According to r2SCAN+rVV10, a C atom (in C2H5Zn; bonded to 3 H and C) of the adsorbed product of the step O-H* + ZnEt2 → O-ZnEt* + C2H6 on (111) face of TiN with a full O adlayer, one-third H-capped, occupying the positions of the missing next N layer (adsorbate coverage of 1.08 per nm²) (remark: an idealized termination; the product may have lower forms) has a d<sub>min</sub>(C–H) of 1.09 angstrom, a maximum C–H bond length of 1.10 angstrom, a carbon–carbon bond length of 1.53 angstrom and a z coordinate relative to the highest non-hydrogen atom of the slab without adsorbate of 3.1 angstrom.